Simulation summary

According to rev-vdW-DF2 with spin-orbit coupling, a 6-layer stack of MoS2 in AbA BcB AbA BcB CaC BcB stacking (sites lettered from the bottom, anions in capitals) (remark: not checked against measurements) has a calculated band gap of 0.9 eV.
At the dielectric-dependent range-separated hybrid r2SCAN level, the Ni adatom on the S side of free-standing monolayer Janus 2H-WSSe shows a most stable charge with Fermi level in mid gap of 0.00 e, a highest stable charge of 1 e and a lowest stable charge of 0.00 e.
According to r²SCAN, (100) cleavage through a layer of interstitial H in iridium (space group Fm$\bar{3}$m) (after cleavage and relaxation with H left on the surface, electrically neutral slab, plane-to-plane distance 1.92 Å where cut, H areal density in the plane 13.54 atoms/nm² or 1 per primitive mesh) has a work function (of the face with H) of 5.6 eV.
According to r2SCAN + T-matrix and Boltzmann transport, the F interstitial (F$_{i}$) in zinc-blende gallium arsenide (space group F$\bar{4}$3m) (defects of charge +1, ignoring scattering from mobile carriers) (remark: this method missed its lab check on dopants that give free carriers; the defect's scattering is probably a little low; rough, as an atom is too loosely held to be harmonic; its structure depends on the supercell's size) has a lattice thermal conductivity at 300 K (1e17 defects/cm³) of 42.5 W/(m K), a lattice thermal conductivity at 300 K (1e18 defects/cm³) of 42.0 W/(m K), a lattice thermal conductivity at 300 K (1e19 defects/cm³) of 38.1 W/(m K), a lattice thermal conductivity at 300 K (1e20 defects/cm³) of 24.0 W/(m K) and a lattice thermal conductivity at 300 K (1e21 defects/cm³) of 8.69 W/(m K).
According to harmonic transition-state theory on optB88-vdW//rev-vdW-DF2, dissociation of adsorbed N$_{2}$H$_{4}$ into 2 adsorbed NH$_{2}$ on Mo(110) at a Cl precoverage of 5.3 nm⁻² (A = 1.12 nm²) (remark: the same calculation in rev-vdW-DF2 missed its lab check on clean surfaces' barriers; the layer rearranges into a higher form than its reference, and a lower one may exist) has a log10 of the forward rate constant in s⁻¹ (200 °C) of 11.5, a log10 of the forward rate constant in s⁻¹ (300 °C) of 11.8, a log10 of the forward rate constant in s⁻¹ (400 °C) of 12.1 and a log10 of the backward rate constant in s⁻¹ (300 °C, per site at unit coverages) of -8.6.
At the r2SCAN+rVV10 level, Au at the Ge position (AuGe) in cristobalite-like germanium diselenide (space group I$\bar{4}$2d) (remark: the spin is unsure) shows a local moment on the Au atom (charge +2, in its PAW sphere) of 0.14 μB, a local moment on the Au atom (charge 0, in its PAW sphere) of 0.10 μB and a local moment on the Au atom (charge -2, in its PAW sphere) of 0.24 μB.
According to rev-vdW-DF2, the band of the antisymmetric N-H stretch of hydrogen-bonded NH2 bonded to Si (one mode per cell) at the reacting site after the step N-H* + Si(nPr)(OMe)3 → N-Si(nPr)(OMe)2* + MeOH on β-Si$_{3}$N$_{4}$(0001) covered with NH$_{2}$ (6.0 nm⁻²) and NH (6.0 nm⁻²) (simulation cell of 1.5 nm²) (remark: not checked against measurements; the product may have lower forms) has an infrared intensity (per cell, field normal to the surface) of 12 km/mol.
According to r²SCAN, an In atom (bonded to 5 O and 1 H; to 5 O without the defect; 1.94 Å from the defect) at interstitial H (charge -1; as H on metal; nearest metals Zn at 1.7 Å, In at 1.9 Å, In at 2.7 Å, In at 3.3 Å and Ga at 3.3 Å) in amorphous phase of In-Ga-Zn-O with 5:1:3 cation stoichiometry (remark: not checked against measurements; a learned potential made the glass; usually not the lowest form at this charge; without the cell's charged background, about 0.2 eV higher per unit of positive charge; with the core hole its sign may differ) has an initial-state In 1s binding-energy shift (relative to its element's mean in the defect-free film) of 0.02 eV and an initial-state In 1s binding-energy shift (relative to the same atom without the defect) of -0.32 eV.
At the r2SCAN+rVV10 level, a free-standing (112) film of 8 cation layers cut from tetragonal (P42/nmc) HfO2 (indexed on a 3.6 × 3.6 × 5.2 Å cell, with 2 H2O taken up on each face per 36 Å² cell) (remark: not checked against measurements; it may have no barrier to the lower form; sensitive to the arrangement of H; only metastable) shows a magnitude of the difference between its faces' vacuum levels of 0.02 eV.
According to HSE06, the complex formed by N at the O position and S at the O position (NO–SO) in β-gallium oxide (space group C2/m) (minimum-energy configuration at every charge state) (remark: not checked against measurements) has a lowest principal value of the elastic dipole (positive if it expands the crystal) (charge +3, Fermi level at the valence band top) of 6.7 eV, a middle principal value of the elastic dipole (positive if it expands the crystal) (charge +3, Fermi level at the valence band top) of 16.4 eV and a highest principal value of the elastic dipole (positive if it expands the crystal) (charge +3, Fermi level at the valence band top) of 30.1 eV.
According to r2SCAN+rVV10, Pd_4 cluster on the clean distorted cubic TaN(100) surface (no chemical reaction with the support) (remark: this method missed its lab check; the slab's magnetism may be an artefact; a soft, vacancy-free slab, unlike the real crystal) has an energy of the heaped or upright form less the flat-lying form of 0.53 eV.
According to r²SCAN, an O atom (bonded to 4 Zn; 3.16 Å from the defect) at an O vacancy holding one H (charge -1; as H on metal; the missing O was bonded to 1 Ga and 3 Zn; nearest metals Ga at 1.6 Å, Zn at 1.8 Å, Zn at 2.1 Å, Zn at 2.7 Å and Ga at 3.2 Å) in amorphous Ga-Zn mixed oxide with a molar Ga-to-Zn ratio of 1:5 (remark: not checked against measurements; a learned potential made the glass; metals trap two of the electrons, and in HSE06 such forms are almost never as stable as charge +1; without the cell's charged background, about 0.2 eV higher per unit of positive charge; with the core hole its sign may differ) has an initial-state O 1s binding-energy shift (relative to its element's mean in the defect-free film) of -0.14 eV and an initial-state O 1s binding-energy shift (relative to the same atom without the defect) of 0.07 eV.